According to HSE06, interstitial O near the monoclinic HfO$_2$(001)/amorphous SiO$_2$ interface (5.1 Å into the monoclinic HfO2 from interface 2, bonded to 3 Hf + 1 O at charge +2, bonded to 3 Hf at charge -2) (remark: one site in one model; a metastable level; not converged with the cell's size; this method missed its lab check) has a +2/+1 transition energy with respect to the valence-band top of monoclinic HfO$_2$ of 1.28 eV, a depth of the (+2/+1) transition level below the m-HfO$_2$ conduction-band edge of 4.40 eV, a +2/+1 trap level above the valence band edge of amorphous SiO$_2$ of 1.85 eV and a trap depth below the conduction band of amorphous SiO$_2$, +2/+1 transition of 5.63 eV.